First-principles data

hydrogenated amorphous silicon carbide (SiC:H) with 42% H (modelled as Si40C44H60), reaction Si-CH3 + HBr → Si-Br + CH4 of one molecule with one Si-CH3 bond, at one 1.89 Å bond picked as typical, with the attacked Si bonded to 3 C and 1 Si, and the leaving C to 3 H and 1 Si at angles of 107°, 107° and 119° to the bond
functional: transition-state theory on r2SCAN+rVV10
remark: not checked against measurements; the glass is a bond-switching model; the highest of 2 saddles; rough, as the saddle's unstable mode wasn't resolved; no tunnelling or back reaction
log10 of the attempt frequency in s⁻¹ at 25 °C, including the zero-point energy factor: 9.9
log10(k/s⁻¹) at 400 °C, with the molecule already next to the bond: -3.7
log10(r/s⁻¹) for the per-bond rate r at 400 °C and an equilibrium gas pressure of 1 bar: -6.6
log10 of the attempt frequency in s⁻¹ at 400 °C, including the zero-point energy factor: 10.9
log10(k/s⁻¹) at 900 °C, with the molecule already next to the bond: 2.7
log10(r/s⁻¹) for the per-bond rate r at 900 °C and an equilibrium gas pressure of 1 bar: -1.6